Simulation summary

## Mn3CuAl4 (P4/mmm)
PBEsol+DMFT results
largest screened d-shell local moment in the paramagnetic phase: 2.515 μB
max. instantaneous d moment: 2.933 μB

## GaNi₄Ir₂Si (P4̄m2, #115), point defect Ge_Si, 1 in every 4 substituted
PBEsol+DMFT results
largest screened d-shell local moment in the paramagnetic phase: 0.270 μB
max. instantaneous d moment: 1.045 μB

## Rh₂V (Fmmm, #69)
PBEsol+DMFT results
largest screened d-shell local moment in the paramagnetic phase: 0.316 μB
max. instantaneous d moment: 1.857 μB
quasiparticle mass enhancement factor m*/mb: 1.268

## CrCo3 (Pm-3m)
PBEsol+DMFT results
largest screened d-shell local moment in the paramagnetic phase: 0.563 μB
max. instantaneous d moment: 2.113 μB
quasiparticle mass enhancement factor m*/mb: 1.578